Relaxed structures from a DFT study of the reaction In(CH3)3(g) + H* → In(CH3)2* + CH4(g) (exchange with a surface group; the molecule's C atom bonds to the surface group's H atom, and the rest of the molecule stays on the surface) at a surface In atom on H-covered InN(0001)

They can include metastable forms and reference structures, such as a clean host or a free molecule. Learned potentials proposed many of the starting structures, and made any amorphous part.

A slab (B3C3F9H27In49N48), relaxed in r2SCAN+rVV10 with the first 45 atoms held:
139
Lattice="12.2549 0 0 -6.1275 10.6131 0 0 0 30" pbc="T T F"
F 3.507 1.156 6
F 9.5 2.459 6
F -0.753 3.46 6
F -2.62 4.693 6
F 3.373 5.997 6
F 5.375 6.998 6
F 3.507 8.231 6
F -2.754 9.535 6
F -0.753 10.536 6
B 4.085 0 6.457
B -2.042 3.538 6.457
B 4.085 7.075 6.457
H 10.213 0 6.987
H 1.021 1.769 6.987
H 7.149 1.769 6.987
H 4.085 3.538 6.987
H 1.021 5.307 6.987
H 7.149 5.307 6.987
H -2.043 7.075 6.987
H -5.106 8.844 6.987
H 1.021 8.844 6.987
N 4.085 0 7.997
N 10.213 0 7.997
N 1.021 1.769 7.997
N 7.149 1.769 7.997
N -2.042 3.538 7.997
N 4.085 3.538 7.997
N 1.021 5.307 7.997
N 7.149 5.307 7.997
N -2.043 7.075 7.997
N 4.085 7.075 7.997
N -5.106 8.844 7.997
N 1.021 8.844 7.997
In 2.042 0 8.685
In 8.17 0 8.685
In -1.021 1.769 8.685
In 5.106 1.769 8.685
In 2.042 3.538 8.685
In 8.17 3.538 8.685
In -1.021 5.307 8.685
In 5.106 5.307 8.685
In -4.085 7.075 8.685
In 2.042 7.075 8.685
In -1.021 8.844 8.685
In 5.106 8.844 8.685
N -1.018 1.767 10.848
N 5.109 1.774 10.841
N 2.044 3.535 10.83
N 8.167 3.537 10.849
N -1.022 5.313 10.848
N -4.082 7.078 10.827
N 2.038 7.079 10.849
N -1.018 8.837 10.837
N 5.111 8.846 10.848
N -4.092 10.611 10.838
N 2.039 10.611 10.826
N 5.106 5.303 10.852
In 1.026 1.763 11.55
In 7.147 1.765 11.549
In 1.022 5.305 11.54
In 7.153 5.313 11.543
In -2.043 10.609 11.535
In 4.08 10.612 11.541
In -2.041 3.54 11.555
In 4.085 3.532 11.555
In -2.043 7.083 11.559
In 4.084 7.078 11.555
In -5.1 8.845 11.555
In 1.013 8.848 11.556
N 1.035 1.761 13.697
N 7.149 1.754 13.695
N -2.04 3.541 13.744
N 4.079 3.524 13.71
N 1.025 5.3 13.689
N 7.157 5.322 13.693
N -2.05 7.091 13.706
N 4.082 7.081 13.748
N -5.087 8.842 13.7
N 1.006 8.858 13.702
N -2.043 10.605 13.688
N 4.072 10.61 13.687
In -1 1.734 14.378
In 5.109 1.744 14.408
In 2.031 3.533 14.42
In 8.131 3.534 14.38
In -1.006 5.348 14.39
In 5.125 5.28 14.369
In 1.997 7.085 14.385
In -1.029 8.854 14.449
In 5.137 8.882 14.386
In -4.071 10.609 14.437
In 2.042 10.608 14.444
In -4.081 7.08 14.456
N 11.245 1.731 16.55
N 5.124 1.754 16.55
N 2.029 3.535 16.561
N 8.137 3.548 16.554
N -0.991 5.338 16.567
N 5.125 5.287 16.564
N 1.997 7.076 16.559
N 8.17 7.071 16.584
N -1.023 8.835 16.586
N 5.128 8.882 16.56
N -4.091 10.607 16.568
N 2.045 10.607 16.57
In -2.037 3.538 16.873
In 4.075 7.094 16.87
In 4.077 3.504 17.185
In -2.048 10.594 17.333
In 7.155 1.75 17.355
In 1.029 1.751 17.357
In 1.035 5.291 17.392
In 7.172 5.33 17.395
In -2.052 7.09 17.397
In -5.083 8.845 17.39
In 1.006 8.867 17.392
In 4.057 10.612 17.396
H 10.244 0.011 19.129
H 0.998 1.827 19.095
H 7.147 1.824 19.093
H 4.086 3.505 19.077
H 7.052 5.242 19.129
H 1.103 5.292 19.131
H -2.031 7.012 19.133
H 1.051 8.832 19.129
H 7.125 8.847 19.128
C 4.083 0.371 19.509
H 5.008 0.942 19.647
H 3.151 0.927 19.66
H -2.035 10.108 20.155
In 4.088 2.835 20.888
H 1.51 3.646 21.02
H 6.66 3.659 21.035
H 1.613 1.955 21.541
H 6.563 1.966 21.549
C 2.078 2.936 21.619
C 6.093 2.945 21.629
H 2.094 3.254 22.661
H 6.073 3.259 22.672

A slab (B3C2F9H23In49N48), relaxed in r2SCAN+rVV10 with the first 45 atoms held:
134
Lattice="12.2549 0 0 -6.1275 10.6131 0 0 0 30" pbc="T T F"
F 3.507 1.156 6
F 9.5 2.459 6
F -0.753 3.46 6
F -2.62 4.693 6
F 3.373 5.997 6
F 5.375 6.998 6
F 3.507 8.231 6
F -2.754 9.535 6
F -0.753 10.536 6
B 4.085 0 6.457
B -2.042 3.538 6.457
B 4.085 7.075 6.457
H 10.213 0 6.987
H 1.021 1.769 6.987
H 7.149 1.769 6.987
H 4.085 3.538 6.987
H 1.021 5.307 6.987
H 7.149 5.307 6.987
H -2.043 7.075 6.987
H -5.106 8.844 6.987
H 1.021 8.844 6.987
N 4.085 0 7.997
N 10.213 0 7.997
N 1.021 1.769 7.997
N 7.149 1.769 7.997
N -2.042 3.538 7.997
N 4.085 3.538 7.997
N 1.021 5.307 7.997
N 7.149 5.307 7.997
N -2.043 7.075 7.997
N 4.085 7.075 7.997
N -5.106 8.844 7.997
N 1.021 8.844 7.997
In 2.042 0 8.685
In 8.17 0 8.685
In -1.021 1.769 8.685
In 5.106 1.769 8.685
In 2.042 3.538 8.685
In 8.17 3.538 8.685
In -1.021 5.307 8.685
In 5.106 5.307 8.685
In -4.085 7.075 8.685
In 2.042 7.075 8.685
In -1.021 8.844 8.685
In 5.106 8.844 8.685
N 2.043 3.537 10.83
N -1.018 5.306 10.849
N -4.085 7.077 10.835
N 2.033 7.077 10.847
N -1.016 8.846 10.848
N 2.042 10.611 10.827
N 2.04 0.002 10.851
N -1.02 1.767 10.852
N 5.109 1.773 10.853
N 8.17 3.536 10.851
N 5.105 5.3 10.853
N 5.107 8.85 10.851
In 10.206 0.003 11.545
In 1.022 1.773 11.544
In 7.153 1.763 11.543
In 1.025 5.304 11.546
In 7.149 5.304 11.539
In -2.035 7.077 11.532
In 4.078 7.076 11.542
In -5.108 8.848 11.544
In 4.086 0 11.553
In -2.041 3.538 11.559
In 4.079 3.534 11.553
In 1.024 8.848 11.55
N 10.195 0.002 13.701
N 1.025 1.78 13.702
N 7.161 1.754 13.699
N 4.067 3.53 13.718
N 1.031 5.295 13.701
N 7.15 5.306 13.702
N -2.032 7.079 13.685
N 4.071 7.074 13.734
N -5.107 8.844 13.709
N 1.027 8.859 13.705
N 4.087 0.001 13.751
N -2.038 3.538 13.763
In 2.019 0.013 14.382
In 11.251 1.733 14.394
In 5.135 1.79 14.393
In 8.141 3.526 14.382
In -0.996 5.339 14.391
In 5.107 5.288 14.371
In -4.065 7.073 14.372
In 2.003 7.077 14.396
In -1 8.822 14.4
In 5.101 8.865 14.371
In 2.03 3.537 14.453
In 2.041 10.612 14.46
N -4.052 7.072 16.518
N 2.006 0.006 16.591
N 8.174 0.002 16.594
N 11.248 1.728 16.576
N 5.154 1.791 16.593
N 2.011 3.532 16.61
N 8.148 3.534 16.591
N 5.107 5.287 16.582
N -0.999 5.351 16.574
N 1.984 7.082 16.572
N -1.007 8.811 16.582
N 5.095 8.872 16.561
In 4.091 0.001 16.943
In -2.017 3.542 16.892
In 4.045 7.08 16.954
In 7.162 5.331 17.207
In 7.147 8.812 17.182
In 4.054 3.518 17.321
In 10.185 0.007 17.409
In 7.177 1.742 17.432
In 1.01 1.783 17.434
In 1.026 5.305 17.425
In -2.048 7.078 17.393
In 1.027 8.869 17.412
H 7.139 8.539 19.048
H 7.166 5.665 19.07
H -2.183 7.069 19.132
H 4.162 10.547 19.146
H 0.929 1.655 19.167
H 7.251 1.814 19.169
H 0.965 5.352 19.162
H 1.012 8.84 19.151
H 4.043 7.97 19.405
H 4.046 6.157 19.471
C 4.388 7.082 19.947
In 6.546 7.11 20.207
H 3.893 7.127 20.919
H -3.374 7.115 21.566
C 7.849 7.139 21.909
H 7.652 6.272 22.538
H -4.58 8.048 22.483

A slab (B3C2F9H23In49N48, net moment 1 μB), relaxed in r2SCAN+rVV10 with the first 45 atoms held:
134
Lattice="12.2549 0 0 -6.1275 10.6131 0 0 0 30" pbc="T T F"
F 3.507 1.156 6
F 9.5 2.459 6
F -0.753 3.46 6
F -2.62 4.693 6
F 3.373 5.997 6
F 5.375 6.998 6
F 3.507 8.231 6
F -2.754 9.535 6
F -0.753 10.536 6
B 4.085 0 6.457
B -2.042 3.538 6.457
B 4.085 7.075 6.457
H 10.213 0 6.987
H 1.021 1.769 6.987
H 7.149 1.769 6.987
H 4.085 3.538 6.987
H 1.021 5.307 6.987
H 7.149 5.307 6.987
H -2.043 7.075 6.987
H -5.106 8.844 6.987
H 1.021 8.844 6.987
N 4.085 0 7.997
N 10.213 0 7.997
N 1.021 1.769 7.997
N 7.149 1.769 7.997
N -2.042 3.538 7.997
N 4.085 3.538 7.997
N 1.021 5.307 7.997
N 7.149 5.307 7.997
N -2.043 7.075 7.997
N 4.085 7.075 7.997
N -5.106 8.844 7.997
N 1.021 8.844 7.997
In 2.042 0 8.685
In 8.17 0 8.685
In -1.021 1.769 8.685
In 5.106 1.769 8.685
In 2.042 3.538 8.685
In 8.17 3.538 8.685
In -1.021 5.307 8.685
In 5.106 5.307 8.685
In -4.085 7.075 8.685
In 2.042 7.075 8.685
In -1.021 8.844 8.685
In 5.106 8.844 8.685
N 8.17 0 10.828
N 2.042 3.538 10.829
N -1.016 5.306 10.849
N -4.085 7.076 10.835
N 2.034 7.077 10.849
N -1.015 8.847 10.849
N 2.041 0.002 10.853
N -1.019 1.767 10.852
N 5.109 1.772 10.853
N 8.17 3.536 10.853
N 5.106 5.301 10.852
N 5.106 8.85 10.852
In 10.206 0.004 11.545
In 1.022 1.774 11.544
In 7.152 1.764 11.544
In 4.079 3.535 11.546
In 1.025 5.304 11.546
In 7.149 5.304 11.539
In -2.035 7.076 11.529
In 4.08 7.076 11.542
In -5.108 8.847 11.541
In 1.025 8.849 11.548
In 4.087 0 11.554
In -2.04 3.538 11.557
N 10.193 0.003 13.701
N 1.025 1.781 13.703
N 7.157 1.754 13.702
N 4.066 3.531 13.706
N 1.03 5.294 13.701
N 7.149 5.304 13.704
N -2.032 7.075 13.683
N 4.071 7.073 13.736
N 7.147 8.842 13.707
N 1.029 8.858 13.703
N 4.087 -0.001 13.756
N -2.039 3.536 13.76
In 2.015 0.011 14.378
In 11.251 1.734 14.395
In 5.128 1.797 14.389
In 8.143 3.525 14.38
In -0.997 5.335 14.391
In 5.104 5.284 14.367
In -4.065 7.073 14.369
In 2.002 7.075 14.395
In -0.999 8.816 14.392
In 5.1 8.866 14.368
In 2.036 3.538 14.454
In 2.041 10.611 14.46
N -4.051 7.075 16.514
N 2.01 0.008 16.588
N 8.172 0.005 16.596
N 11.253 1.732 16.579
N 5.144 1.793 16.58
N 2.02 3.533 16.597
N 8.145 3.532 16.59
N -0.998 5.348 16.575
N 5.11 5.288 16.565
N 1.991 7.079 16.572
N -1 8.808 16.576
N 5.101 8.874 16.558
In -2.02 3.541 16.903
In 4.054 7.077 16.945
In -2.03 10.611 16.91
In 7.158 5.333 17.196
In 7.151 8.815 17.182
In 10.187 0.008 17.405
In 7.162 1.743 17.426
In 1.022 1.793 17.428
In 4.057 3.524 17.398
In 1.033 5.297 17.418
In -2.046 7.077 17.39
In 1.033 8.864 17.412
H 7.133 8.531 19.049
H 7.149 5.652 19.059
H -2.182 7.077 19.129
H 4.161 10.543 19.143
H 0.987 1.673 19.163
H 7.18 1.837 19.164
H 0.983 5.337 19.157
H 1.007 8.834 19.151
H 4.039 6.154 19.41
H 4.031 7.974 19.378
C 4.369 7.074 19.905
In 6.523 7.097 20.195
H 3.858 7.094 20.869
H -3.403 7.085 21.561
C 7.82 7.111 21.902
H 7.618 6.242 22.526
H -4.606 8.018 22.482
